{"formula": "AlMo₄SiN₂", "sg": "P6̄m2", "case": "at the lattice parameters of Ti₄AlSiN₂", "xc": "DFT-LDA", "DOS within ~0.2 eV of E_F [states/eV per atom]": 0.973}